{"formula": "CoBr3", "sg": "C2/m", "case": "on the lattice of RhBr3", "xc": "rVV10", "softest optical mode frequency at q = 0 (negative if unstable) [cm⁻¹]": 70.75}
{"formula": "ordered Al1.5Ga0.5YN3", "sg": "P-6m2", "xc": "SCAN", "harmonic mean of the directional hole effective masses [m0]": 1.408}
{"formula": "NaLi2BiBr6", "sg": "R3", "xc": "PET-OMat-S (machine-learned potential)", "C44 [GPa]": 6.27, "Poisson's ratio (Voigt–Reuss–Hill average)": 0.307, "polycrystalline longitudinal sound velocity [km s⁻¹]": 2.624, "S-wave velocity of the polycrystalline material [km s⁻¹]": 1.385, "elastic Debye temperature θD [K]": 149.8}
{"formula": "MgHgTe2", "sg": "P3m1", "xc": "MN15-L", "harmonic mean of the directional hole effective masses [m0]": 0.163}